Simulation summary

Compound, System, Theory, Remark, Result
a-Si3N4 slab terminated by NH2 (4.3 nm⁻²) and NH (4.3 nm⁻²), "tricarbonyl(trimethylenemethane)ruthenium adsorbed on a full inhibitor layer of dichlorodimethylsilane (bound by SiMe2Cl2 + H* → SiC2H6Cl* + HCl; 2.6 per nm²), less one molecule per cell,, supercell area of 1.16 nm²", ωB97M-V//r²SCAN+rVV10, not checked against measurements; one patch of a glass that a learned potential made; the slab has a lower form, "molecular E_ads, negative for exothermic adsorption -0.65 eV"
clean NiSi(010) slab (Miller indices referred to the Pnma cell with b shortest), "surface Ni atom (bonded to 4 Si, and to Cl of the adsorbate; 0.1 Å above the adsorbate-free surface's top heavy atom) beside intact adsorbed BCl3, 0.89 nm⁻² coverage", r²SCAN+rVV10, "the thin slab distorts; the surface is metastable, as it has a lower form; at best metastable, as a reacted form is lower", shortest Ni–Si bond 2.25 Å; Ni-Si bond length (max) 2.38 Å; distance from surface Ni to the bonded Cl atom of the adsorbate 2.40 Å
Y_Hf–V_O complex at the 180° (010) domain wall in orthorhombic Pca2_1 Hf0.5Zr0.5O2, "with the tetragonal pattern reversed and the polar layers in register, which is locally Pbca, cations ordered in planes that alternate along c, charge +1, defect at (0, 0, 0) and (-0.25, -0.25, -0.25) of the non-polar parent's cell, 3-fold O site, one defect per 53 Å² of wall", LDA on r²SCAN+rVV10 geometries, "not checked against measurements; uncorrected for its images' field, which can attract the wall", "binding energy of the defect to the domain wall, positive for attraction -0.013 eV; absolute energy difference between the two domains 0.750 eV"
the aqueous oxidation of the Si-H bond of Si(SiH3)3-H (a cluster model of silicon) by H2O2 with NH3, "3 further explicit waters, etchant at 1 mol/L, its parts already together, multistep oxidation", LC-ωPBE-D3(BJ)/SMD//B3LYP-D4, this method missed its lab check, "ΔG‡ at 25 °C (maximum rise in G from the reactants or any prior minimum) 151.4 kJ/mol; log₁₀(k_TST/s⁻¹) per bond (25 °C, [preassociated etchant] = 1 M) -13.7"
bare tungsten(110), "reaction Hf(OtBu)4 → C16H35HfO4* + H* (by C-H scission; Hf(OtBu)4 = tetrakis(tert-butoxo)hafnium) at a full inhibitor layer of pyridine (bound by pyridine → C5H4N* + ½ H2; 4.7 per nm²), less one molecule per cell,, A = 1.48 nm², P = 10 Pa", transition-state theory on r²SCAN+rVV10, "not checked against measurements; the inhibitors move aside, over an unknown barrier; with estimated vibrations", "Arrhenius activation energy for reaction from the adsorbed state (250 °C) 1.16 eV; log10 of the first-order pre-exponential factor for reaction of the adsorbed species in s⁻¹ at 250 °C 9.7; log10 k_fwd (k_fwd in s⁻¹, adsorbed reactant) at 250 °C -1.5; base-10 logarithm of the reverse rate coefficient in s⁻¹ at 250 °C 10.2; decadic logarithm of the reaction probability per incident molecule at 250 °C -9.9"
a-InGaZnO4 model prepared by cooling at 270 K/ps, "O atom (bonded to 3 In; 4.00 Å from the defect) at an O vacancy (charge +2; the missing O was bonded to 1 In, 1 Ga and 2 Zn; nearest metals Ga at 2.2 Å, In at 2.4 Å, Zn at 2.7 Å, Zn at 2.9 Å and Ga at 3.3 Å)", LAK on r²SCAN geometries, such values missed their lab check; a learned potential made the glass, C_Q(¹⁷O) 3.52 MHz
gas-phase reaction TeCl(NCO) → TeCl + NCO, -, a collision-limit estimate on PBE0-D3(BJ), not checked against measurements; spin-orbit coupling is treated only roughly, upper limit of log10 k∞ (k∞ in s⁻¹) at 200 °C -10.0; upper limit of log10 k∞ (k∞ in s⁻¹) at 300 °C -5.3; upper limit of log10 k∞ (k∞ in s⁻¹) at 400 °C -2.0
reaction Ti(CH3CH(CH2)CH3)I3* → Ti(CH3C(CH2)CH3)I3* + H* on Al-terminated γ-TiAl(110), -, rev-vdW-DF2, this method missed its lab check; further bonds break past the saddle, energy barrier for the surface reaction from the adsorbed initial state 1.09 eV
loss of H⁺ from the neutral complex [Ni(C3H2O4)(H2O)4] to give [Ni(C3H2O4)(OH)(H2O)3]⁻ in water, "ligand, in any protonation state: malonate", ωB97M-V/SMD//B3LYP-D4 with no outer waters and a literature proton hydration energy, this method missed its lab check; the method's mean absolute error on like measurements is 4.1 log units, pK_a at 25 °C 13.0; standard molar Gibbs energy of reaction at 25 °C 73.9 kJ/mol
gas-phase dissociative ionization e⁻ + NiF(dmap) → NiF⁺ + dmap + 2 e⁻, dmap: 1-dimethylamino-2-propoxo, r²SCAN-D4//ωB97X-D3(BJ), not checked against measurements, thermochemical reaction threshold ΔE(0 K) 13.83 eV
non-crystalline In–Ga–Zn oxide with [In]:[Ga]:[Zn] = 5:1:3, "In atom (bonded to 6 O; 3.19 Å from the defect) at interstitial H (charge +1; as a hydroxyl; nearest metals In at 2.3 Å, In at 2.5 Å, In at 2.6 Å, Ga at 2.6 Å and In at 3.2 Å)", LAK on r²SCAN geometries, "such values missed their lab check, which had only other elements; a learned potential made the glass", indium-115 quadrupolar coupling C_Q -201 MHz
a free-standing (211) film of 4 cation layers cut from antipolar orthorhombic (Pbca) ZrO2, "indexed on a 10.1 × 5.3 × 5.1 Å cell, bare", one-shot HSE06 on r²SCAN+rVV10 orbitals and geometries, this method missed its lab check; the k-mesh can miss a band edge, ionisation energy I from bulk E_v (mean of top and bottom faces) 8.17 eV
a-SiO2 with a surface OH coverage of 4.1 per nm², "reaction [C4H9O3P]H* + Ru(EtCp)2 → [C4H9O3P]Ru(EtCp)* + EtCpH (Ru(EtCp)2 = bis(ethylcyclopentadienyl)ruthenium) at a full inhibitor layer of butylphosphonic acid (bound by BuPO3H2 + OH* → PC4H10O3* + H2O; 3.4 per nm²), supercell area of 1.45 nm²", HSE06-D3(BJ)//r²SCAN+rVV10, "not checked against measurements; from a constrained structure, not a true saddle; one patch of a glass that a learned potential made; the slab has a lower form", transition-state energy referenced to the reactants at infinite separation 2.41 eV; transition-state energy relative to the adsorbed state 3.27 eV
formation of Ti(SiCl2F)F3 from TiF4 and SiCl2 via gas-phase insertion, -, PW6B95-D3(BJ)//ωB97X-D3(BJ), the same calculation in ωB97M-V missed its lab check on activation energies; a lower saddle may exist, enthalpy barrier at 298 K with respect to the free reactants on the singlet potential energy surface -1.4 kJ/mol
transition state of the gas-phase silylation InCp + SiH4 → In(SiH3) + CpH, singlet pathway, ωB97X-D3(BJ), -, distance between the In and C atoms of the bond being broken 2.93 Å; Mayer bond order of the breaking In–C bond 0.54; distance between the H and Si atoms of the bond being broken 1.81 Å; Mayer bond order of the breaking H–Si bond 0.50; In-Si distance (forming bond) 2.90 Å; forming-bond In-Si Mayer BO 0.41
amorphous gallium-zinc oxide (2:1 Ga:Zn), "O atom (bonded to 3 Ga; 2.65 Å from the defect) at an O vacancy holding one H (charge -1; as H on metal; the missing O was bonded to 3 Ga; nearest metals Ga at 1.9 Å, Ga at 1.9 Å, Ga at 2.3 Å, Zn at 3.2 Å and Ga at 3.3 Å)", HSE06 on r²SCAN geometries, "such values missed their lab check; a learned potential made the glass; metals trap two of the electrons, and in HSE06 such forms are almost never as stable as charge +1", C_Q(¹⁷O) 6.21 MHz